Simulation summary

At the rev-vdW-DF2 level, a single Cu adatom on a clean TiN(111) slab terminated by Ti (remark: the program warned about an electronic state) shows a shortest distance to an Ti atom at the most stable adsorption site of 2.57 Å, a h_ad at the global-minimum site (zero at the clean surface's outermost atom) of 1.89 Å, a Bader charge at the lowest-energy site of -0.66 e and an absolute Hirshfeld spin moment of the adatom at its most stable site of 0.09 Bohr magnetons. According to PBEsol, a lone Pt ad-atom on Ti(0001) (remark: the program warned about an electronic state) has an adatom–Ti bond length (shortest) at the lowest-barrier diffusion transition state of 2.43 Å, a saddle-point height over the outermost atom of the clean surface, lowest-energy hopping path of 1.76 Å and a magnitude of the adatom's Hirshfeld magnetic moment (spin only) at the easiest hop's transition state of 0.01 Bohr magnetons.